First-principles data

| Compound | Case | Method | Remark | Result |
|---|---|---|---|---|
| α-cristobalite SiO2(101) surface with 4.9 single silanol groups/nm² | reaction O-Zr(NMe2)3* + N2H4 → O-Zr(NMe2)2(NHNH2)* + HNMe2 (co-reactant's ligand exchange; following O-H* + Zr(NMe2)4 → O-Zr(NMe2)3* + HNMe2; the grafted Zr is bonded to one O and one OH of the surface), in-plane supercell area of 1.63 nm² | RPBE//r2SCAN+rVV10 | not checked against measurements; the starting surface has a lower form | adsorption energy prior to reaction (negative values indicate binding) 0.01 eV; E(separated products) − E(separated reactants) at the best site found -0.44 eV |
| fluorinated monoclinic ZrO2(-111), with 18.0 F per nm² | ligand transfer F* + CCl4 → Cl* + CFCl3, which hands Cl to a top Zr atom (originally bonded to 5 F and 3 O), 1.33 nm² cell | r2SCAN+rVV10 | not checked against measurements; the starting site has a lower form; the surface is metastable, as it has a lower form | pre-reaction adsorption energy, negative for a bound state -0.46 eV; ΔE from separated reactants to adsorbed products, prior to desorption 0.44 eV; energy change of reaction at infinite separation of reactants and products, using the lowest-energy form of the surface found 0.14 eV |